Simulation summary

1. ZrTa2C2 (R-3m): DFT (r2SCAN) magnetic moment 0.00 μB per atom
2. CaGd2Te4 (C2/m): r2SCAN+rVV10 magnetic moment 0.00 μB per atom
3. CaMg3GeN4 (Cm): DFT (r2SCAN) magnetic moment 0.00 μB per atom
4. YMgPd (P-62m): DFT (r2SCAN) magnetic moment 0.00 μB per atom
5. La5Au2 (C2/c): DFT (r2SCAN) magnetic moment 0.00 μB per atom
6. half-Heusler MgCuSn: DFT (PBEsol) magnetic moment 0.00 μB per atom
7. Ca2Rh3In (R-3m): DFT (r2SCAN) magnetic moment 0.00 μB per atom
8. W2Si (P-31m): DFT (r2SCAN) magnetic moment 0.00 μB per atom